Task: estimate the rev-vdW-DF2 result for the transition state for diffusion of H into the stepped Rh(211) surface (the most weakly bound atom of an adsorbed layer of 15.5 H atoms/nm² (11 per cell), with the others left on the surface, between its most stable site on the surface and that up to 2.15 Å deep).
Answer: height of the hydrogen atom over the uppermost atoms of the pristine surface -1.33 angstrom, shortest H–Rh distance 1.68 angstrom, distance from H to its nearest H neighbor in the adlayer 2.95 angstrom and Bader net atomic charge Q(H) -0.12 e

Q: What does rev-vdW-DF2 give for H in place of one Ru atom 0.3 Å below the Ru(10-11) surface (H sits at the side of the vacancy, whose formation is included) (remark: metastable, as the impurity lies lower away from the site)?
A: The height of the hydrogen atom over the uppermost atoms of the pristine surface is 0.59 angstrom, the H off-centering distance is 2.28 angstrom, the shortest H–Ru distance is 1.80 angstrom, the Bader net atomic charge Q(H) is -0.24 e and the maximum displacement of the host atoms is 0.11 angstrom.